Computed values

Within PBE0-D3(BJ)//ωB97X-D3(BJ), the gas-phase dissociative electron attachment e⁻ + PGMEA → CH3OCH2CHCH3 + OAc⁻ (parent molecule: 1-methoxy-2-propyl acetate) (remark: not checked against measurements) is found to have a thermochemical threshold energy at 0 K of 0.55 eV.
SiHI2 adsorbed on (112)-oriented, Si-terminated tetragonal MoSi2 after predeposition of 16.9 Si atoms per nm² (1.24 nm² cell) was studied in rev-vdW-DF2 (remark: this method missed its lab check on clean surfaces; the surface itself rearranges; the layer rearranges into a lower form than its reference; the layer has a lower arrangement that the search missed), where its formation energy (against HI(g), SiH4(g) and H2(g)) equals -2.69 eV.
Within r2SCAN+rVV10, coherently strained Ru on Pd(110) (remark: this method missed its lab check on wetting; the slab's magnetism may be an artefact) is found to have an energy per atom to bury the first monolayer under the substrate's top layer of -0.39 eV.
Within LAK on r2SCAN geometries, an O atom (neighbours Ga at 1.82 Å (which has 4 O), Zn at 1.97 Å (3 O), In at 2.09 Å (5 O); 2.41 Å from the defect) at an O vacancy (charge 0; the missing O was bonded to 1 In, 1 Ga and 1 Zn; nearest metals Zn at 1.7 Å, Ga at 1.7 Å, In at 2.5 Å, Ga at 2.6 Å and In at 2.9 Å) in non-crystalline InGaZnO4 (remark: such values missed their lab check; a learned potential made the glass; includes a lasting rearrangement of the glass) is found to have a quadrupole coupling C_Q of ¹⁷O of 5.15 MHz and a field-gradient asymmetry η of 0.38.